Calculated properties

rev-vdW-DF2 gives tetragonal As4Ba2Fe2OTi2 in No. 139 (under biaxial strain of +3.6% in the (001) plane, other dimensions fixed) (remark: doubtful) a density of electronic states g(E) within roughly 0.4 eV on either side of the Fermi level of 0.755 states/eV per atom.